At the DFT (r2SCAN) level, TiTaCAs [P6$_3$mc, no. 186] shows an elastic shear modulus of 141 GPa, a Young modulus of 344 GPa, a Poisson's ratio (μ) of 0.22, a ρ of 9.57 g/cm3, a bulk modulus under hydrostatic loading of 205 GPa and a universal anisotropy index (5G_V/G$_R$ + K$_V$/K$_R$ − 6) of 0.23.
According to DFT (r2SCAN), Nb3Fe8Sn [P3m1] has an elastic shear modulus of 81.9 GPa, a Young modulus of 210 GPa, a Poisson's ratio (μ) of 0.28, a ρ of 8.44 g/cm3, a bulk modulus under hydrostatic loading of 158 GPa and a universal anisotropy index (5G_V/G$_R$ + K$_V$/K$_R$ − 6) of 0.12.